BEEF-vdW gives Ta<sub>3</sub>NbFe<sub>4</sub>Co<sub>4</sub>Ga<sub>4</sub> [P-43m] (P = 2 GPa) a density of states within about 0.4 eV of the Fermi level of 0.556 states/eV per atom, a spin polarisation near the Fermi level of 64.63 % and a largest spin moment on one atom of 0.592 μB.
GW (G0W0 from PBE) gives Co2AlSi [Fm-3m] (no spin) a density of states within about 0.4 eV of the Fermi level of 0.851 states/eV per atom.
HSE06 gives Li<sub>7</sub>Nb<sub>12</sub>O<sub>24</sub> [P-1] (remark: doubtful: the cell isn't fully relaxed) a density of states within about 0.4 eV of the Fermi level of 0.171 states/eV per atom.
r2SCAN+rVV10 predicts that Y<sub>6</sub>Ag<sub>4</sub>AlGa [C2/m] (under biaxial strain of +1.6% in the (010) plane) has a density of states within about 0.4 eV of the Fermi level of 0.733 states/eV per atom.
GGA-PBEsol gives ScCoC [P4<sub>2</sub>/mmc] (ferromagnetic (001) planes stacked antiferromagnetically) a density of states within about 0.4 eV of the Fermi level of 0.664 states/eV per atom and an energy relative to the ferromagnetic start of 2.49 meV per Co atom.
LDA predicts that NbPt<sub>3</sub>S<sub>8</sub> [P-3m1] has a density of states within about 0.4 eV of the Fermi level of 0.208 states/eV per atom.
HISS predicts that Y<sub>4</sub>Au<sub>4</sub>SiGe<sub>3</sub> [Cm] (under biaxial strain of -1.2% in the (010) plane) has a density of states within about 0.4 eV of the Fermi level of 0.312 states/eV per atom.
PBEsol+D3 predicts that C<sub>8</sub>H<sub>6</sub>N<sub>2</sub>O<sub>2</sub>Te<sub>4</sub> [P-1] (P = 1.5 GPa) has a density of states within about 0.4 eV of the Fermi level of 0.076 states/eV per atom.
r²SCAN predicts that Ru<sub>5</sub>Pt<sub>2</sub>Si<sub>2</sub>Ge<sub>2</sub> [P3m1] (P = 10 GPa) has a density of states within about 0.4 eV of the Fermi level of 0.688 states/eV per atom.
HSE12s gives Fe5Ni6Sn [C2/m] a density of states within about 0.4 eV of the Fermi level of 0.281 states/eV per atom, a spin polarisation near the Fermi level of -22.81 % and a largest spin moment on one atom of 3.534 μB.
SG4 predicts that PdSiP<sub>2</sub> [Ima2] has a density of states within about 0.4 eV of the Fermi level of 0.315 states/eV per atom.
HSE06+D3(BJ) predicts that InB<sub>7</sub>P<sub>6</sub>As<sub>2</sub> [P3m1] has a density of states within about 0.4 eV of the Fermi level of 0.069 states/eV per atom.
LDA gives TaWMo<sub>2</sub>Se<sub>8</sub> [P-6m2] a density of states within about 0.4 eV of the Fermi level of 0.209 states/eV per atom.
BEEF-vdW gives Hf2Zr5C3N4 [R3m] (at 8 GPa) a density of states within about 0.4 eV of the Fermi level of 0.242 states/eV per atom.
TM gives MnGe2 [P4/mmm] (spins alternating (001) planes) a density of states within about 0.4 eV of the Fermi level of 0.445 states/eV per atom and a largest spin moment on one atom of 0.833 μB.
LDA gives Ba<sub>2</sub>CuFeO<sub>3</sub>S [P4/nmm] a density of states within about 0.4 eV of the Fermi level of 0.408 states/eV per atom, a spin polarisation near the Fermi level of -62.42 % and a largest spin moment on one atom of 3.476 μB.
HSE06 gives MoS2 [Pa-3] (at 2 GPa) a density of states within about 0.4 eV of the Fermi level of 0.033 states/eV per atom and a largest spin moment on one atom of 2.222 μB.
GGA-PBEsol predicts that Mg3CdHf4Pd6 [Pm] (remark: doubtful: the average over energy may be far from the value at the Fermi level itself, and can even change the other way) has a density of states within about 0.4 eV of the Fermi level of 0.645 states/eV per atom.
GGA-PBEsol gives MoSi<sub>3</sub>C<sub>4</sub> [Pmm2] (atomic ordering with Pmm2 symmetry) a density of states within about 0.4 eV of the Fermi level of 0.322 states/eV per atom.
r²SCAN predicts that Pt5Ni2Ge4 [P3m1] has a density of states within about 0.4 eV of the Fermi level of 0.365 states/eV per atom.
GGA-PBEsol predicts that CoRh<sub>2</sub>Se<sub>2</sub>O<sub>2</sub> [Imma] has a density of states within about 0.4 eV of the Fermi level of 0.679 states/eV per atom.
vdW-DF-cx gives Ta<sub>2</sub>MoWSi<sub>2</sub>C<sub>6</sub> [Cm] (under biaxial strain of -1.2% in the (001) plane) a density of states within about 0.4 eV of the Fermi level of 0.420 states/eV per atom.
rVV10 predicts that NbMoWReSe<sub>8</sub> [Pmm2] (biaxially strained by +1.5% in the (010) plane, cell otherwise fixed) has a density of states within about 0.4 eV of the Fermi level of 0.469 states/eV per atom, an energy relative to the unstrained cell of 5.156 meV/atom and a mean in-plane stress, positive in tension of 2.566 GPa.
HISS gives MoWCr<sub>10</sub> [P-1] a density of states within about 0.4 eV of the Fermi level of 0.398 states/eV per atom.
GGA-PBEsol gives Ti<sub>3</sub>Ru<sub>3</sub>IrPt<sub>2</sub>Sn<sub>3</sub> [Imm2] (under uniaxial strain of +2.25% in the [100] direction) (remark: doubtful: the average over energy may be far from the value at the Fermi level itself, and can even change the other way) a density of states within about 0.4 eV of the Fermi level of 0.402 states/eV per atom.
GGA-PBEsol predicts that Cu<sub>3</sub>AsTe<sub>4</sub> [Pmn2<sub>1</sub>] (under biaxial strain of +0.75% in the (001) plane) has a density of states within about 0.4 eV of the Fermi level of 0.445 states/eV per atom, an energy relative to the unstrained cell of 0.855 meV/atom and a mean in-plane stress, positive in tension of 0.785 GPa.
rev-vdW-DF2 predicts that HfTiTa<sub>2</sub>Si<sub>8</sub> [P2] (shear strain of +4.5% between the [001] and [010] directions) has a density of states within about 0.4 eV of the Fermi level of 0.283 states/eV per atom, an energy relative to the unstrained cell of 9.213 meV/atom and a shear stress of 4.383 GPa.
GGA-PBEsol predicts that La<sub>2</sub>BiTe [Pmmm] has a density of states within about 0.4 eV of the Fermi level of 0.524 states/eV per atom and an energy relative to the I41/amd order of -0.005 meV/atom.
r²SCAN gives LaMn3O4 [Pm-3n] a density of states within about 0.4 eV of the Fermi level of 0.332 states/eV per atom, a spin polarisation near the Fermi level of 18.24 % and a largest spin moment on one atom of 3.719 μB.
r²SCAN gives Ti5NbFe6 [Immm] a density of states within about 0.4 eV of the Fermi level of 0.518 states/eV per atom, a spin polarisation near the Fermi level of 51.92 % and a largest spin moment on one atom of 0.808 μB.
LDA gives Sr<sub>3</sub>MnN<sub>3</sub> [P6<sub>3</sub>/m] (under biaxial strain of +1% in the (0001) plane) a density of states within about 0.4 eV of the Fermi level of 0.496 states/eV per atom and a largest spin moment on one atom of 1.020 μB.
HSE03 predicts that Sc<sub>6</sub>Bi<sub>2</sub>SbS<sub>3</sub> [C2/m] has a density of states within about 0.4 eV of the Fermi level of 0.410 states/eV per atom.